Compound  System  Method  Remark  Segregation energy from an interstitial site in bulk TaN (negative if bound) (most stable site) [eV]
interstitially dissolved Cu at the (10-12) twin boundary in TaN of WC type  1 solute atom per 0.69 nm²  PBEsol  not checked against measurements  -5.19